{"formula": "BiGaTeO6", "sg": "P312", "case": "Sn on Bi's site", "xc": "r2SCAN with HSE06 band edges", "remark": "further charges may be stable", "charge-state transition level (+1/-1) referenced to the VBM [eV]": 2.03, "charge-state transition level (+1/-1) under the CBM [eV]": 1.56}
{"formula": "AgCuAl2Se4", "sg": "I-42m", "case": "Gd on Ag's site", "xc": "r2SCAN with HSE06 band edges", "remark": "4f levels left out", "charge-state transition level (+2/0) referenced to the VBM [eV]": 1.25, "charge-state transition level (+2/0) under the CBM [eV]": 0.50}
{"formula": "Ge3Sb2O9", "sg": "P63/m", "case": "O vacancy", "xc": "DD-RSH-CAM", "remark": "From another starting structure this defect rearranged the whole cell, so a lower form exists, its energies are upper limits, and its levels may be wrong", "charge-state transition level (0/-1) referenced to the VBM [eV]": 4.80, "charge-state transition level (0/-1) under the CBM [eV]": 1.04, "charge-state transition level (-1/-2) referenced to the VBM [eV]": 4.97, "charge-state transition level (-1/-2) under the CBM [eV]": 0.87}
{"formula": "Cu2S3Si", "sg": "Cmc2_1", "case": "magnesium replacing copper (MgCu)", "xc": "HSE", "charge-state transition level (+1/-1) referenced to the VBM [eV]": 1.67, "charge-state transition level (+1/-1) under the CBM [eV]": 0.79}